{"formula": "MgCu4P2", "sg": "P42/mnm", "xc": "DFT (r2SCAN)", "remark": "metallic, and in good metals electrons carry most of the heat", "Pugh ratio (K/G)": 2.50, "longitudinal wave velocity [km s⁻¹]": 5.48, "v_t [km s⁻¹]": 2.80, "mean sound speed [km s⁻¹]": 3.13, "Θ_D [K]": 391, "minimum lattice thermal conductivity κ_min [W/mK]": 1.1}
{"formula": "calcium magnesium tungstate", "sg": "P21/c", "xc": "DFT (r2SCAN)", "density-of-states mass of conduction electrons [m_e]": 1.9, "conduction-band effective DOS at 300 K [cm⁻³]": 6.8e+19, "energy separation to the next conduction band [eV]": 0.00, "hole effective mass m_p* [m_e]": 11, "valence band DOS mass [m_e]": 14, "valence band effective density of states N_v at 300 K [cm⁻³]": 1.4e+21}
{"formula": "ordered LaZn2Ge0.5Si1.5", "sg": "P-4m2", "xc": "DFT (r2SCAN)", "modulus of the germanium nuclear quadrupole coupling e²Qq/h [MHz]": 58.6, "highest nuclear quadrupole resonance frequency of germanium [MHz]": 9.76}
{"formula": "La3PSe2", "sg": "C2/m", "xc": "r²SCAN+rVV10", "ΔE_f [eV per atom]": -2.19}
{"formula": "Y2RuPtAl4", "sg": "Amm2", "xc": "DFT (r2SCAN)", "mean atoms-in-molecules (AIM) basin volume for Y [Å3]": 15.9, "mean atoms-in-molecules (AIM) basin volume for Ru [Å3]": 34.5, "mean atoms-in-molecules (AIM) basin volume for Pt [Å3]": 35.5, "mean atoms-in-molecules (AIM) basin volume for Al [Å3]": 12.7}
{"formula": "BaVMo2O8", "sg": "P-3m1", "xc": "r²SCAN+U", "modulus of the vanadium nuclear quadrupole coupling e²Qq/h [MHz]": 0.753, "highest nuclear quadrupole resonance frequency of vanadium [MHz]": 0.161, "electric field gradient V_zz at Mo [×10²¹ V/m²]": 5.26, "asymmetry parameter of the electric field gradient at Mo": 0.00, "modulus of the molybdenum nuclear quadrupole coupling e²Qq/h [MHz]": 2.80, "highest nuclear quadrupole resonance frequency of molybdenum [MHz]": 0.839}
{"formula": "Hg2GeS4", "sg": "I-4", "xc": "DFT (r2SCAN)", "minimum germanium–sulfur bond distance d_min [Å]": 2.23, "minimum mercury–sulfur bond distance d_min [Å]": 2.57}
{"formula": "Zr6RhP2", "sg": "P-62m", "xc": "DFT (r2SCAN)", "C_abs/V of a small sphere in water (400–700 nm) [μm²/μm³]": 15, "C_abs/V of a small sphere in water (700–1350 nm) [μm²/μm³]": 4.0}
{"formula": "Ca3Ga2", "sg": "P4/mbm", "xc": "DFT (r2SCAN)", "remark": "metallic, and in good metals electrons carry most of the heat", "Pugh ratio (K/G)": 1.67, "longitudinal wave velocity [km s⁻¹]": 4.55, "v_t [km s⁻¹]": 2.62, "mean sound speed [km s⁻¹]": 2.91, "Θ_D [K]": 285, "minimum lattice thermal conductivity κ_min [W/mK]": 0.59}
{"formula": "Ba2CaPd9", "sg": "R-3m", "xc": "DFT (r2SCAN)", "spontaneous magnetization [T]": 0.027, "spin polarisation at the Fermi level [%]": -20}
{"formula": "Y4AlSb", "sg": "F-43m", "xc": "DFT (r2SCAN)", "electron occupation of the 4d subshell per yttrium atom": 2.1, "E_F-referenced center of mass of the occupied Y 4d partial DOS [eV]": -1.51, "electron occupation of the 3p subshell per aluminum atom": 2.4, "E_F-referenced center of mass of the occupied Al 3p partial DOS [eV]": -1.74, "electron occupation of the 5s subshell per antimony atom": 1.5, "E_F-referenced center of mass of the occupied Sb 5s partial DOS [eV]": -9.87}
{"formula": "ScCr2VO6", "sg": "R3", "xc": "r²SCAN+U", "V/N [Å^3/atom]": 10.3}
{"formula": "Y4Pd5Pt", "sg": "C2/m", "xc": "DFT (r2SCAN)", "imaginary part of the interband dielectric function at 3 eV": 11, "imaginary part of the interband dielectric function at 5 eV": 6.6}
{"formula": "Tl2CuMnBr5", "sg": "Cmc21", "xc": "r²SCAN+U+rVV10 shifted to the HSE06 gap", "threshold energy for direct absorption of 1 per micrometer [eV]": 3.68, "calculated absorption edge offset above E_g [eV]": 0.78, "threshold energy for direct absorption of 10 per micrometer [eV]": 4.37, "optical absorption coefficient for vertical transitions at a wavelength of 589 nm [per μm]": 0.00, "ideal solar cell efficiency η (thickness L = 0.5 μm, direct absorption) [%]": 0.6}
{"formula": "SrCu2", "sg": "C2/m", "xc": "DFT (r2SCAN)", "imaginary part of the interband dielectric function at 0.5 eV": 49, "imaginary part of the interband dielectric function at 0.75 eV": 42, "imaginary part of the interband dielectric function at 1 eV": 32, "imaginary part of the interband dielectric function at 1.25 eV": 23, "imaginary part of the interband dielectric function at 1.5 eV": 16, "imaginary part of the interband dielectric function at 2 eV": 10}
{"formula": "Sc6GaSi2", "sg": "Immm", "xc": "DFT (r2SCAN)", "stiffness matrix element C44 [GPa]": 47.9, "stiffness matrix element C55 [GPa]": 65.6, "stiffness matrix element C66 [GPa]": 66.1}